Calculations on Al substituting for Hf paired with an O vacancy at the 180° domain wall on (010) in polar orthorhombic (Pca2₁) HfO₂ (defect complex of charge +1 at (0, 0, 0) and (0.25, -0.25, 0.25) in the paraelectric parent cell, 3-coordinated O site, one per 53 Å² of wall, tetragonal pattern unreversed, polar layers unshifted, oxygen staying within its cation tetrahedron as the wall advances) with r²SCAN on r²SCAN+rVV10 geometries (remark: not checked against measurements) yield a barrier for the same area of wall without the defect of 0.282 eV.

With HSE06 on r²SCAN+rVV10 geometries, we obtain for Y in place of Hf paired with a vacancy of O at the 180° domain wall on (110) in polar orthorhombic (Pca21) Hf0.5Zr0.5O2 (with the tetragonal pattern reversed and the polar layers in register, cations ordered in planes that alternate along c, charge +1, defect at (0, 0, 0) and (0.25, -0.25, -0.25) of the non-polar parent's cell, 3-fold O site, one defect per 74 Å² of wall, wall moving with oxygen crossing the cation plane) (remark: not checked against measurements; depends on the cell's width) a barrier for the same area of wall without the defect of 0.283 eV.

Calculations on V_Pb at a (110) 180° domain wall in tetragonal PbTiO₃ (a and b constrained to SrTiO₃ substrate values, total defect charge q = -2, defect at x, y, z = (0, 0, 0) in the non-polar parent phase cell, one per 91 Å² of wall area) with HSE06 on r²SCAN+rVV10 geometries (remark: not checked against measurements; may not be converged with the cell's length) yield a barrier for the same area of wall without the defect of 0.432 eV.

Calculations on a vacancy of O at the head-to-tail 90° domain wall on (011) in polar orthorhombic (Pca21) HfO2 (a twin that exchanges b and c, by the operation (a,c,b), charge +2, defect at (0.25, 0.75, 0.75) of the non-polar parent's cell, 3-fold O site, one defect per 74 Å² of wall, wall moving with oxygen staying in its cation tetrahedron) with r²SCAN on r²SCAN+rVV10 geometries (remark: not checked against measurements) yield a barrier for the same area of wall without the defect of 0.064 eV.

With r²SCAN on r²SCAN+rVV10 geometries, we obtain for substitutional Hf on the Al site at the 180° domain wall lying in the (101̄0) plane of wurtzite AlN (inversion boundary IDB* with zigzag structure, defect with q = +1, periodic wall area 93 Å² per defect, wall moved without bending) (remark: not checked against measurements) a barrier for the same area of wall without the defect of 3.110 eV.

Calculations on La substituting for Zr paired with an O vacancy at the 180° domain wall on (010) in polar orthorhombic (Pca2₁) ZrO₂ (defect complex of charge +1 at (0, 0, 0) and (-0.25, -0.25, -0.25) in the paraelectric parent cell, 3-coordinated O site, one per 54 Å² of wall, tetragonal pattern unreversed, polar layers unshifted, oxygen staying within its cation tetrahedron as the wall advances) with PBEsol on r²SCAN+rVV10 geometries (remark: not checked against measurements) yield a barrier for the same area of wall without the defect of 0.098 eV.

With r²SCAN+rVV10, we obtain for Fe in place of Ti paired with a vacancy of O at the head-to-tail 90° domain wall on (101) in tetragonal PbTiO3 (charge +1, defect at (0.5, 0.5, 0.5) and (0.5, 0.5, 0) of the non-polar parent's cell, one defect per 89 Å² of wall) (remark: not checked against measurements; a lower bound) a barrier for the same area of wall without the defect of 0.043 eV.

Calculations on La substituting for Hf paired with an O vacancy at the 180° domain wall on (110) in polar orthorhombic (Pca2₁) HfO₂ (with the tetragonal pattern reversed and the polar layers in register, charge +1, defect at (0, 0, 0) and (0.25, -0.25, 0.25) of the non-polar parent's cell, 3-fold O site, one defect per 73 Å² of wall, wall moving with oxygen crossing the cation plane) with HSE06 on r²SCAN+rVV10 geometries (remark: not checked against measurements; depends on the cell's width) yield a barrier for the same area of wall without the defect of 0.308 eV.

Calculations on H-doped 180° (100) domain wall (H on the O site) in the polar orthorhombic Pca2_1 phase of Hf₀.₅Zr₀.₅O₂ (with the tetragonal pattern reversed and the polar layers in register, cations ordered in planes that alternate along c, charge +1, defect at (0.25, 0.75, 0.25) of the non-polar parent's cell, 3-fold O site, one defect per 51 Å² of wall, wall moving with oxygen crossing the cation plane) with r²SCAN on r²SCAN+rVV10 geometries (remark: not checked against measurements) yield a barrier for the same area of wall without the defect of 0.105 eV.

Calculations on Gd-doped 180° (100) domain wall (Gd on the Hf site) in the polar orthorhombic Pca2_1 phase of HfO₂ (with the tetragonal pattern reversed and the polar layers in register, charge -1, defect at (0, 0, 0) of the non-polar parent's cell, one defect per 51 Å² of wall, wall moving with oxygen crossing the cation plane) with HSE06 on r²SCAN+rVV10 geometries (remark: not checked against measurements) yield a barrier for the same area of wall without the defect of 0.097 eV.

With HSE06 on r²SCAN+rVV10 geometries, we obtain for wz-AlN with V_N at the 180° DW on (112̄0) (armchair IDB with a defect of charge +1 per 107 Å² of wall, coherent flat-wall migration) (remark: not checked against measurements) a barrier for the same area of wall without the defect of 2.017 eV.

Calculations on Hf-doped 180° (100) domain wall (Hf on the Zr site) in the polar orthorhombic Pca2_1 phase of Hf₀.₅Zr₀.₅O₂ (tetragonal distortion pattern retained, polar layers in registry, cations ordered in alternating (001) planes, q = 0, defect at fractional coordinates (0.5, 0, 0.5) of the nonpolar parent, 51 Å² of wall per defect, wall migration without O atoms leaving their cation tetrahedra) with PBEsol on r²SCAN+rVV10 geometries (remark: not checked against measurements; depends on the cell's width) yield a barrier for the same area of wall without the defect of 0.294 eV.